DFT results

When a substitutional As impurity at the Pb site in tetragonal PTO is calculated with HSE (remark: this method missed its lab check on levels), the FWHM at 300 K of the luminescence from hole capture by a centre of charge 0 is 0.65 eV.

When one Al atom on free-standing monolayer 1H-MoS2 with one S vacancy in the top face, under 2% biaxial tensile strain (where it lands from above) is calculated with r2SCAN+rVV10, the atoms-in-molecules (AIM) charge on Al is 0.74 e, the Hirshfeld-partitioned spin magnetization on Al is 0.85 μ_B, the M_tot is 3 μ_B and the shortest aluminum–molybdenum distance is 2.77 angstrom.

We ran r2SCAN+rVV10 with spin–orbit coupling on a vanadium atom replacing one molybdenum atom in a freestanding 2H-phase MoS2 monolayer biaxially stretched by 2% (remark: such values missed their lab check) and found that its ε(+/0) − Ev is -0.28 eV, its Ec − ε(+/0) is 1.57 eV, its vacuum-aligned ε(+1/0) is -6.29 eV, its ε(0/-) − Ev is 0.53 eV, its Ec − ε(0/-) is 0.76 eV and its vacuum-aligned ε(0/-1) is -5.49 eV.

When Sc-substituted m-phase ZrO2 (P21/c) with a Sc cation fraction of 6.25% and a compensating O-vacancy fraction of 1.56% (stress-free, one quasi-random Zr30Sc2O63 cell) is calculated with r2SCAN+rVV10, the β angle is 99.3 deg and the V per cation is 35.04 Å³.

We ran HSE on Ru on Al's site in InAl7N8 in Cm (an ordered alloy, on the 4b site with 4 N neighbours at a mean 1.90 Å) and found that its FWHM at 300 K of the luminescence from hole capture by a centre of charge 0 is 0.58 eV.

When the RuCl4/NH3 thermal ALD process for Ru on Ru(0001) (doses: 10 Pa for 2 s then 100 Pa for 10 s, with 5 s purges) is calculated with a mean-field microkinetic model on optB88-vdW//rev-vdW-DF2 (worse than guessing on published processes) (remark: this model missed its lab check; unlimited, CVD-like growth from an endless supply of gas), the net growth per cycle (GPC) of Ru at 300 °C is 1.9 atoms/nm² and the net growth per cycle (GPC) of Ru at 400 °C is 22 atoms/nm².

When Y- and V-codoped o-ZrO2 (Pca2₁), Y at 9.38% and V at 9.38% of the cation sublattice (stress-free, one quasi-random Zr26Y3V3O64 cell, single domain, axis 1 the long one and 3 along the polarization as counted from fluorite) is calculated with r2SCAN+rVV10 (remark: not checked against measurements; the polar phase is strongly distorted; functionals disagree widely), the piezoelectric stress coefficient e33 is -1.97 C/m2.

When Ti at the Σ5 (210)[001] symmetric tilt grain boundary in fcc Ir (substituting for Ir, 3.03 solute atoms per nm²) is calculated with PBEsol + Landauer transport (remark: the same calculation in r2SCAN missed its lab check on pure metals' clean boundaries; may not be converged), the additional specific resistance due to the solute is 0.218 fΩ m², the specific resistance (resistance × area) is 0.666 fΩ m², the R̄ is 57.9 % and the area-normalized Landauer conductance is 0.8688 ×10¹⁵ S/m².

When SnO2 (P42/mnm) with W on 4.17% of the Sn sites (1.1×10²¹ cm⁻³) (periodic array of neutral dopants, at the undoped r2SCAN lattice, no spin-orbit coupling) is calculated with HSE06 on r2SCAN geometries (remark: not checked against measurements; dopant states pin the Fermi level, so the carrier count is an estimate), the valence-band shift ΔEv relative to the undoped crystal, aligned at the host cores is -0.012 eV, the band-unfolding weight of the VBM state is 100 %, the tungsten character of the valence band edge is 0.0 %, the valence band edge spin splitting (minority minus majority) is 0.000 eV, the conduction-band shift ΔEc relative to the undoped crystal, aligned at the host cores is 0.042 eV and the conduction-band-edge spectral weight after doping is 95 %.

When the dissociation of an isolated CH3CHF2 molecule into CHF2CH2 and H⁻ upon capture of a free electron (parent molecule: 1,1-difluoroethane) is calculated with B2GP-PLYP-D3(BJ)//ωB97X-D3(BJ) (remark: not checked against measurements), the Eth (thermochemical, 0 K) is 3.85 eV.

We ran optB88-vdW//rev-vdW-DF2 on the reaction B2* → 2 B* on Si-terminated MnP-type RhSi(011) (axes b < a < c) (remark: the same calculation in rev-vdW-DF2 missed its lab check; the saddle has no imaginary mode on a rigid slab) and found that its transition-state energy relative to the adsorbed reactant is 1.31 eV.

When Heusler LiRhGa2 is calculated with r2SCAN with spin–orbit coupling + Boltzmann transport (remark: the same calculation in r2SCAN missed its lab check), the electron mean free path λ at 295 K, from the ρλ product and the phonon-limited resistivity is 4.87 nm and the electronic mean free path at 295 K, weighted by contribution to the current is 5.15 nm.

We ran scalar-relativistic CCSD(T) on an isolated neutral Ge–In atom pair (lowest electronic state found, relative to the separate atoms) (remark: not checked against measurements) and found that its pair interaction energy at an interatomic distance of 0.8 Å is 461.5 eV, its pair interaction energy at an interatomic distance of 0.9 Å is 286.6 eV, its pair interaction energy at an interatomic distance of 1 Å is 176.3 eV, its pair interaction energy at an interatomic distance of 1.1 Å is 109.3 eV, its pair interaction energy at an interatomic distance of 1.2 Å is 68.79 eV and its pair interaction energy at an interatomic distance of 1.3 Å is 43.90 eV.

We ran HSE06 on r2SCAN geometries on an In atom (with a share of the trapped electrons; neighbours O at 2.09, 2.14, 2.26 and 2.62 Å; nearest metal Ga at 2.63 Å; 2.09 Å from the defect) at an O vacancy holding one H (charge -1; as H on metal; the missing O was bonded to 2 In, 1 Ga and 1 Zn; nearest metals In at 2.1 Å, Zn at 2.1 Å, Ga at 2.1 Å, In at 2.2 Å and Zn at 3.3 Å) in amorphous 2:1:3 indium-gallium-zinc oxide (remark: such values missed their lab check, which had only other elements; a learned potential made the glass; metals trap two of the electrons, and in HSE06 such forms are almost never as stable as charge +1; includes a lasting rearrangement of the glass; the sign means little, as η is near 1) and found that its ¹¹⁵In NQCC (C_Q) is -336 MHz and its quadrupolar asymmetry parameter ηQ is 0.95.

When the initial uptake of dichlorobis(cyclopentadienyl)hafnium with no inhibitor on clean Cu(111) vs. β-Si3N4(0001) bearing 6.0 OH/nm² and 6.0 NH/nm² (precursor at 10 Pa) is calculated with transition-state theory on optB88-vdW//r2SCAN+rVV10 (no better than guessing on published processes) (remark: r2SCAN+rVV10 missed its lab check on sticking probabilities; first steps on ideal surfaces, not a film's selectivity; the limits are for a further step that takes 1 s or no time; the slab has a lower form; this approach missed its lab check on selectivity; uptake on Cu(111) may be too high; uptake on hydroxylated Si3N4 may be too low), the lower limit of log10 of the uptake rate on Cu(111) over that on hydroxylated Si3N4 at 150 °C is -5.1, the lower limit of log10 of the uptake rate on Cu(111) over that on hydroxylated Si3N4 at 250 °C is -6.4, the lower limit of log10 of the uptake rate on Cu(111) over that on hydroxylated Si3N4 at 350 °C is -5.5, the upper bound on log10 of the Cu(111):hydroxylated Si3N4 uptake-rate ratio at 150 °C is 2.2, the upper bound on log10 of the Cu(111):hydroxylated Si3N4 uptake-rate ratio at 250 °C is 1.7 and the upper bound on log10 of the Cu(111):hydroxylated Si3N4 uptake-rate ratio at 350 °C is 1.4.

When the reaction Si-H* + MoO2Cl2 → Si-Cl* + MoHO2Cl on (0001) face of 4H-SiC with a single hydrogen atom on every outermost silicon (0.98 nm² cell, gas at 10 Pa) is calculated with transition-state theory on HSE06-D3(BJ)//r2SCAN+rVV10 (remark: r2SCAN+rVV10 missed its lab check on sticking probabilities; on the hexagonally stacked one of this polytype's two terraces; with estimated vibrations), the log10[k(250 °C)/s⁻¹] for the adsorbed precursor state reacting is -2.5.